Calculated properties

With r2SCAN+rVV10//rev-vdW-DF2, we obtain for adsorbed CH₂CHCHCH₂ on the (0001) surface of ruthenium (lateral cell area: 1.02 nm²) a mean adsorption energy per adsorbate (negative if bound) (1.0 per nm²) of -2.90 eV, a mean adsorption energy per adsorbate (negative if bound) (2.0 per nm²) of -2.78 eV, a mean adsorption energy per adsorbate (negative if bound) (2.9 per nm²) of -2.65 eV and a mean adsorption energy per adsorbate (negative if bound) (3.9 per nm²) of -2.22 eV.

With optB88-vdW//rev-vdW-DF2, we obtain for CO-covered Si-terminated CoSi₂(111) (lateral cell area: 1.12 nm²) (remark: not checked against measurements) a mean adsorption energy per adsorbate (negative if bound) (0.9 per nm²) of -1.45 eV, a mean adsorption energy per adsorbate (negative if bound) (3.6 per nm²) of -1.25 eV, a mean adsorption energy per adsorbate (negative if bound) (5.4 per nm²) of -1.10 eV, a mean adsorption energy per adsorbate (negative if bound) (8.1 per nm²) of -0.88 eV, a mean adsorption energy per adsorbate (negative if bound) (9.9 per nm²) of -0.78 eV and a mean adsorption energy per adsorbate (negative if bound) (11.7 per nm²) of -0.72 eV.

With rev-vdW-DF2, we obtain for the Si/Ti-terminated (131) surface of C54-type TiSi₂ with an adsorbed NO layer (lattice constants a < b < c) (lateral cell area: 1.11 nm²) (remark: not checked against measurements; lies above a mixture of thinner and denser layers in rev-vdW-DF2) a mean adsorption energy per adsorbate (negative if bound) (4.5 per nm²) of -3.09 eV.

Calculations on a layer of adsorbed CO on β-Mo₂N(001) with mixed Mo/N termination (lateral cell area: 1.08 nm²) with rev-vdW-DF2 (remark: not checked against measurements; the surface itself rearranges; at best metastable in rev-vdW-DF2) yield a mean adsorption energy per adsorbate (negative if bound) (14.8 per nm²) of -1.09 eV.

Calculations on PF₃ adlayer on the Ni-terminated δ-Ni₂Si(100) surface (lattice parameters b < a < c) (lateral cell area: 1.05 nm²) with optB88-vdW//rev-vdW-DF2 (remark: not checked against measurements; at best metastable in rev-vdW-DF2; a forced packing, past saturation) yield a mean adsorption energy per adsorbate (negative if bound) (6.7 per nm²) of -0.94 eV and a mean adsorption energy per adsorbate (negative if bound) (7.6 per nm²) of -0.57 eV.

With r2SCAN+rVV10//rev-vdW-DF2, we obtain for Si-terminated hexagonal MoSi₂(101̄1) with an adsorbed layer of PF₃ (lateral cell area: 1.07 nm²) (remark: not checked against measurements) a mean adsorption energy per adsorbate (negative if bound) (0.9 per nm²) of -1.36 eV, a mean adsorption energy per adsorbate (negative if bound) (1.9 per nm²) of -1.31 eV and a mean adsorption energy per adsorbate (negative if bound) (2.8 per nm²) of -1.20 eV.

Calculations on adsorbed NO on the (111) surface of molybdenum (lateral cell area: 1.2 nm²) with optB88-vdW//rev-vdW-DF2 (remark: the surface itself rearranges; at best metastable in rev-vdW-DF2) yield a mean adsorption energy per adsorbate (negative if bound) (11.6 per nm²) of -2.93 eV and a mean adsorption energy per adsorbate (negative if bound) (15.0 per nm²) of -2.69 eV.

With RPBE//rev-vdW-DF2, we obtain for an adlayer of CH3 on Al-terminated Al3Ta(110) (1.4 nm² cell) (remark: not checked against measurements; the surface itself rearranges; may be far too high, as forms that rebuild the surface were set aside) a mean adsorption energy per adsorbate (negative if bound) (12.9 per nm²) of -0.80 eV.

Calculations on adsorbed N(CH₃)₃ on the (111) surface of rhodium (lateral cell area: 1.01 nm²) with r2SCAN+rVV10//rev-vdW-DF2 (remark: at best metastable in rev-vdW-DF2; the slab's lower magnetic state isn't used) yield a mean adsorption energy per adsorbate (negative if bound) (4.0 per nm²) of -0.94 eV.

With rev-vdW-DF2, we obtain for an adlayer of NH3 on Si-terminated MnP-type RhSi(011) (axes b < a < c) (1.58 nm² cell) (remark: not checked against measurements; at best metastable in rev-vdW-DF2) a mean adsorption energy per adsorbate (negative if bound) (5.1 per nm²) of -0.70 eV.

Calculations on NO-covered Si-terminated TaSi₂(101̄2) (lateral cell area: 1.53 nm²) with r2SCAN+rVV10//rev-vdW-DF2 (remark: not checked against measurements; the surface itself rearranges; at best metastable in rev-vdW-DF2; lies above a mixture of thinner and denser layers in rev-vdW-DF2; may be too high, as it was run without spin) yield a mean adsorption energy per adsorbate (negative if bound) (8.5 per nm²) of -1.93 eV.

With r2SCAN+rVV10//rev-vdW-DF2, we obtain for N(CH₃)₃-covered Al-terminated RuAl(100) (lateral cell area: 1.07 nm²) (remark: not checked against measurements) a mean adsorption energy per adsorbate (negative if bound) (0.9 per nm²) of -1.07 eV, a mean adsorption energy per adsorbate (negative if bound) (1.9 per nm²) of -1.01 eV and a mean adsorption energy per adsorbate (negative if bound) (2.8 per nm²) of -0.96 eV.